Computed values

non-polar orthorhombic (Pbcn) HfO2 with N on 1.56% of the anion sites and H on 1.56% of the anion sites, stress-free, Hf32O62NH cell | r²SCAN (remark: not checked against measurements) | energy above the polar orthorhombic phase (Pca2_1): 34.2 meV per formula unit
m-ZrO2 (P21/c) with 6.25% S on the anion sublattice, stress-free, Zr32O60S4 cell | HSE06 on r2SCAN+rVV10 geometries (remark: not checked against measurements) | energy above the polar orthorhombic phase (Pca2_1): -77.6 meV per formula unit